With PBEsol+SOC, we obtain for PrCoSi (P4/nmm) a net moment of 0.61 μB/atom. With PET-OMat-S (machine-learned potential), we obtain for calcium fluoride hydride (CaHF) (P4/nmm) a volume of 13.8 Å³/atom. Calculations on ordered ScTa₀.₅Nb₀.₅N₂O (Pm) with r2SCAN meta-GGA (remark: doubtful) yield a mean electron mass of 1.44 m_e. With DFT (PBEsol), we obtain for Ti₃ZrO (Pm3̄m) a density of states within about 0.2 eV of the Fermi level of 0.825 states/eV per atom, a shear modulus (Hill average) of 69.46 GPa, a Young's modulus (Hill average) of 180.5 GPa, an elastic constant C11 of 216.1 GPa, an elastic constant C12 of 116.5 GPa and an elastic constant C44 of 86.83 GPa. Calculations on Pt2GeSi (P4/nmm) (on the lattice of Ni2GeSi) with rSCAN yield a density of states within about 0.2 eV of the Fermi level of 0.097 states/eV per atom. Calculations on ordered BaIrAl₃.₅In₀.₅ (P2/m) with HSE06 hybrid DFT yield a volume of 22.0 Å³/atom. Calculations on Pb₂SnCdTe₄ (R3̄m) with r2SCAN meta-GGA yield a calculated band gap of 0.33 eV. Calculations on Ni₂InSn₃ (Pn3̄m) with WC yield a density of states within about 0.4 eV of the Fermi level of 0.356 states/eV per atom.